Calculated properties

tetragonal ZnNi$_6$Co (P4/mmm, no. 123) by r2SCAN meta-GGA → Co–Ni nearest-neighbor distance 2.45 Å, nearest-neighbour Ni–Ni distance 2.45 Å, Ni–Zn nearest-neighbor distance 2.48 Å
tetragonal AuRhTaTi (P4mm, no. 99) by r2SCAN meta-GGA → resistivity–mean free path product along the worst axis 42.6 ×10⁻¹⁶ Ω m²
AgGe2Te4 (P-42m) by r2SCAN+rVV10 → formation energy from the elements 0.02 eV atom⁻¹
tetragonal BiNiBaAs (P4/nmm, no. 129) by r2SCAN+rVV10 → hyperbolic spectral bandwidth Δ(ħω) 1.52 eV, mean interband ε″ (800–2500 nm) 12
orthorhombic Cu$_2$CaO$_4$ (Pbcm, no. 57) by r2SCAN shifted to the HSE06 gap → calculated onset energy in excess of the band gap E$_g$ 0.07 eV, threshold energy for direct absorption of 10 per micrometer 2.41 eV, 589 nm absorption coefficient due to k-conserving transitions 0.00 per μm, ideal solar cell efficiency for a 0.5 μm thick absorber with direct absorption only 17.0 %
VMo7 (P4/mmm) by r2SCAN meta-GGA → N(E$_F$) 0.48 per eV per atom
Ba4SrSb3O12 (Im-3m) by r2SCAN meta-GGA → average partial charge on barium by Bader partitioning 1.60 e, average partial charge on strontium by Bader partitioning 1.58 e, average partial charge on antimony by Bader partitioning 2.79 e, average partial charge on oxygen by Bader partitioning -1.36 e
cubic BiGa$_4$In (F$\bar{4}$3m, no. 216) by r2SCAN meta-GGA → formation energy from the elements 0.19 eV atom⁻¹
monoclinic PuTh$_2$K$_2$Te$_6$ (C2/m, no. 12) by r2SCAN+rVV10 → V$_{zz}$(K) -0.67 ×10²¹ V/m², η$_Q$(K) 0.07, K NQCC (absolute value) 0.973 MHz, highest NQR transition frequency for K 0.487 MHz, V$_{zz}$(Th) 1.75 ×10²¹ V/m², η$_Q$(Th) 0.25
trigonal Bi$_2$Rb$_3$Cl$_9$ (P321, no. 150) by r2SCAN+rVV10 → VBM-referenced center of mass of the occupied Cl 3p partial DOS -2.01 eV
triclinic C$_7$H$_6$BrN$_3$O (P$\bar{1}$, no. 2) by r2SCAN+rVV10 → formation energy from the elements -0.16 eV atom⁻¹
orthorhombic Ga$_2$RbCsAs$_2$O$_7$ (Imm2, no. 44) by HSE06 hybrid DFT → calculated minimum direct band gap 5.09 eV, calculated E$_g$^SOC 4.96 eV